Calculated properties

RuAl (Pm-3m), He trapped at a vacancy of Ru, He next to 8 Al and 6 Ru by r2SCAN -> partial charge on helium from Bader analysis -0.12 e, QTAIM atomic basin volume of He 5.7 Å3
AlN in non-crystalline form, one He atom, at one cell's bottleneck, in a ring of 4 Al and 4 N atoms, centred 1.69 Å from the nearest atom of the undisturbed glass, closest contact He to Al 1.82 Å, at the transition state by r2SCAN+rVV10 (remark: a learned potential made the glass) -> Bader atomic charge Q(He) -0.10 e, maximum atomic displacement of the glass 0.16 Å, distortion energy of the glass matrix 0.26 eV
amorphous SiOC (9 at.% C, no H, modeled as Si42C10O64), one He atom, at one cell's bottleneck, in a ring of 9 Si and 9 O atoms, centred 2.43 Å from the nearest atom of the undisturbed glass, closest contact He to O 2.46 Å, at the transition state by r2SCAN+rVV10 (remark: the glass is a bond-switching model) -> Bader atomic charge Q(He) -0.01 e, maximum atomic displacement of the glass 0.04 Å, distortion energy of the glass matrix 0.01 eV
HfAl2O5 in non-crystalline form, one He atom, at one cell's bottleneck, in a ring of 4 Al, 2 Hf and 6 O atoms, centred 1.83 Å from the nearest atom of the undisturbed glass, closest contact He to O 2.07 Å, at the transition state by r2SCAN+rVV10 (remark: a learned potential made the glass) -> Bader atomic charge Q(He) -0.04 e, maximum atomic displacement of the glass 0.45 Å, distortion energy of the glass matrix 0.31 eV